Crystal & Case & Theory & Remark & Closest Mn-Cu separation at the solute atom [angstrom] & Closest Mn-Al separation at the solute atom [angstrom] & Hirshfeld spin moment of the Mn solute [μ_B] & Voronoi polyhedral volume of the Mn solute atom [Å3] \\
\hline
Mn substituting for Al at the coincidence interface of Al-terminated θ-CuAl2(001) with two sheets of graphene & most stable site, one solute atom per 1.08 nm², matched at 3:20 surface cells, rotated by 15°, graphene strained by 3.5% and -0.4% & r2SCAN+rVV10 & an idealized interface, with no sites tried inside the graphene & 2.58 & 2.66 & 3.74 & 15.0 \\